Fr2NaGaCl6 (space group Fm-3m) | r²SCAN+rVV10 | volume per atom: 27.6 Å³/atom
LiTaMo2O6 (space group R3) | r²SCAN+U | volume per atom: 11.9 Å³/atom
Ca2Fe2C3 (space group C2/m) | r2SCAN meta-GGA | volume per atom: 12.5 Å³/atom
Zr2Ru5AlB2 (space group P4/mbm) | r2SCAN meta-GGA | volume per atom: 13.3 Å³/atom
Cs2USCl5 (space group I4mm) | r²SCAN+U | volume per atom: 33.8 Å³/atom
Ba2ZnHfTe5 (space group Cmc21) | r²SCAN+rVV10 | volume per atom: 33.8 Å³/atom
Na2CuMnI6 (space group R3) | r²SCAN+U+rVV10 | volume per atom: 34.4 Å³/atom
La2Pd4SnP3 (space group P-4m2) | r2SCAN meta-GGA | volume per atom: 19.1 Å³/atom